First-principles data

InGaZnO4 with an amorphous structure, O atom (bonded to 1 In, 1 Ga and 1 Zn; 3.81 Å from the defect) at an O vacancy holding one H (charge -1; as H on metal; the missing O was bonded to 1 In and 3 Zn; nearest metals In at 1.4 Å, Zn at 2.2 Å, Zn at 2.4 Å, Zn at 3.0 Å and In at 3.2 Å) by r²SCAN (remark: such values missed their lab check; a learned potential made the glass; metals trap two of the electrons, and in HSE06 such forms are almost never as stable as charge +1; includes a lasting rearrangement of the glass; the sign means little, as η is near 1) -> ¹⁷O NMR quadrupolar coupling parameter C_Q 4.25 MHz, asymmetry ηQ of the quadrupole coupling tensor 0.98